DFT results

formula & space group & system & theory & remark & E$_{form}$ [eV atom⁻¹] \\
\hline
WTa2Se6 & P-6m2 & - & RPA@r2SCAN & - & -0.79 \\
tetragonal Fe$_{4}$IrAl$_{5}$ & #123 & - & DFT (PBEsol) & - & -0.49 \\
tetragonal Ag$_{2}$AuAl & #123 & - & RPA@r2SCAN & doubtful: it includes the strain energy of another functional's geometry & -0.05 \\
orthorhombic Cr$_{4}$Mn$_{3}$Ru & #47 & - & r2SCAN meta-GGA & - & 0.42 \\
Hf3Sn & P63/mmc & - & r2SCAN meta-GGA & - & -0.25 \\
Mn2IrO4 & Imma & Imma order with 46% unlike pairs & DFT-LDA & not the ground state; doubtful: it includes the strain energy of another functional's geometry & -1.19 \\
orthorhombic Ga$_{5}$AsSe$_{4}$ & #71 & - & r2SCAN meta-GGA & - & -0.36 \\
monoclinic WHfSiGe$_{3}$ & #5 & - & optB86b-vdW & doubtful: it includes the strain energy of another functional's geometry & -0.19 \\
Sc4SSeTe4 & Cm & - & DFT-LDA & doubtful: it includes the strain energy of another functional's geometry & -1.44 \\
hexagonal Nb$_{4}$ZnAlC$_{2}$ & #187 & - & PET-OMat-S (machine-learned potential) & - & -0.45 \\
trigonal Ni$_{5}$Al$_{3}$ & #156 & spins ferromagnetic & r2SCAN meta-GGA & doubtful: it includes the strain energy of another functional's geometry & -0.12 \\
trigonal Au$_{4}$In$_{3}$Sb$_{3}$ & #156 & - & OFR2 & doubtful: it includes the strain energy of another functional's geometry & -0.12 \\
In2SnN & P63/mmc & - & SG4 & - & 0.20 \\
Sn2HfSSe5 & P3m1 & - & rev-vdW-DF2 & - & -0.72 \\
monoclinic Pb$_{3}$CdSSe$_{3}$ & #8 & - & rSCAN & doubtful: it includes the strain energy of another functional's geometry & -0.65 \\
PbGeTeO6 & P-6c2 & - & SevenNet-l3i5 (machine-learned potential) & - & -1.32 \\
hexagonal TaCuSi & #194 & - & DFT (PBEsol) & - & -0.28 \\
ScPd2Sb & P63/mmc & - & r2SCAN+SOC & - & -0.83 \\
trigonal ordered Hf$_{0.5}$Zr$_{0.5}$S$_{1.5}$Te$_{0.5}$ & #156 & - & r2SCAN+rVV10 & - & -1.63 \\
NaRhF6 & R-3 & - & AM05 & doubtful: it includes the strain energy of another functional's geometry & -1.87 \\
orthorhombic ordered Cd$_{0.5}$Zn$_{0.5}$O & #59 & - & MACE-MPA-0 (machine-learned potential) & - & -1.26 \\
Mg3Pt4Al & I4/mmm & - & SG4 & - & -0.87 \\
rhombohedral SrK$_{6}$F$_{8}$ & #148 & - & DFT (PBEsol) & - & -2.86 \\
Ba2SrCaTe4 & P2/m & - & DFT-LDA & - & -1.86 \\